{"formula": "oxygen interstitial close to the amorphous HfO2/amorphous InGa3Zn2O8 interface", "case": "distance to interface 1 = 0.7 Å, in a-HfO2, CN(O) = 1 at q = +2, CN(Hf) = 2 and CN(Zn) = 2 at q = -2", "xc": "HSE06", "remark": "one site in one model; includes a wider rearrangement of the stack; not converged with the cell's size; its depth differs with its charge; this method missed its lab check", "ε(+1/0) − E_VBM, a-InGa3Zn2O8 [eV]": 1.40, "thermodynamic transition level (+1/0), energy below the conduction band minimum of amorphous InGa3Zn2O8 [eV]": 1.46, "ε(+1/0) − E_VBM, a-HfO2 [eV]": 0.85, "thermodynamic transition level (+1/0), energy below the conduction band minimum of amorphous HfO2 [eV]": 4.71}
{"formula": "oxygen interstitial close to the amorphous Al2O3/amorphous InGa3Zn2O8 interface", "case": "0.8 Å past interface 1 into the amorphous InGa3Zn2O8, for q = +1 bound to 1 O + 1 Zn, for q = -2 bound to 1 Al + 1 Ga + 1 Zn", "xc": "TASK", "remark": "one site in one model; a metastable level in HSE06; the glass itself may hold the carrier; includes a wider rearrangement of the stack; the defect moves or rebonds away from this site; not converged with the cell's size; its depth differs with its charge; the same calculation in HSE06 missed its lab check", "ε(-1/-2) − E_VBM, a-InGa3Zn2O8 [eV]": 0.42}